Simulation summary

chalcopyrite zinc tin phosphide in #122 (+1.6% (100) biaxial strain) was studied in DFT-r2SCAN, where its energy relative to the unstrained cell equals 4.021 meV/atom and its mean in-plane stress, positive in tension equals 1.746 GPa.
AlCoVLi in #216 (-2.4% (001) biaxial strain) was studied in DFT-r2SCAN, where its energy relative to the unstrained cell equals 12.63 meV/atom and its mean in-plane stress, positive in tension equals -7.358 GPa.
TiPtSi in F-43m (+3% biaxial strain in the (110) plane, other dimensions held) was studied in PET-MAD-S 1.6 (machine-learned potential), where its energy relative to the unstrained cell equals 37.32 meV/atom and its mean in-plane stress, positive in tension equals 10.83 GPa.
As2SSe2 in R-3m (+3% biaxial strain in the (0001) plane, other dimensions held) was studied in r²SCAN+D3(BJ), where its energy relative to the unstrained cell equals 18.24 meV/atom and its mean in-plane stress, positive in tension equals 4.139 GPa.
Within DFT-r2SCAN, Si₂GeSn in #160 (+2.4% (0001) biaxial strain) is found to have an energy relative to the unstrained cell of 13.39 meV/atom and a mean in-plane stress, positive in tension of 3.613 GPa.
SnMgCuAgTe₄ in #82 (under uniaxial strain of -2% in the [001] direction) was studied in MACE-MPA-0 (machine-learned potential), where its energy relative to the unstrained cell equals 0.867 meV/atom and its uniaxial stress, positive in tension equals -0.412 GPa.
Within PBE0, InGa4Sb5 in R3m (+2.4% biaxial strain in the (0001) plane) is found to have an energy relative to the unstrained cell of 12.56 meV/atom and a mean in-plane stress, positive in tension of 2.637 GPa.
Within DFT-r2SCAN, In₄HgSb₄S in #160 (+2% strain along [11̄00], no Poisson relaxation) is found to have an energy relative to the unstrained cell of 2.545 meV/atom and a uniaxial stress, positive in tension of 1.149 GPa.
Within DFT-PBEsol, CuAu-type copper indium diselenide (+1.5% (001) biaxial strain) is found to have an energy relative to the unstrained cell of 1.932 meV/atom and a mean in-plane stress, positive in tension of 0.904 GPa.
AlIn₅As₂Sb₄ in #156 (+2% (0001) biaxial strain) was studied in SCAN+rVV10, where its energy relative to the unstrained cell equals 7.673 meV/atom and its mean in-plane stress, positive in tension equals 2.100 GPa.
Within DFT-PBEsol, wurtzite magnesium selenide in #186 (-3% (101̄0) biaxial strain) is found to have an energy relative to the unstrained cell of 8.859 meV/atom and a mean in-plane stress, positive in tension of -1.783 GPa.
Within WC, RbK2LaBr6 in R3 (+0.5% biaxial strain in the (0001) plane) is found to have an energy relative to the unstrained cell of 0.135 meV/atom and a mean in-plane stress, positive in tension of 0.107 GPa.